| Compound | Space group | Functional | Result |
|---|---|---|---|
| FeOCl-type ZrNI | - | r2SCAN+rVV10 | formation energy -1.67 eV/atom |
| CaMg₅Zn₃P₆ | P31m | r2SCAN | magnetic moment 0.00 μB/atom |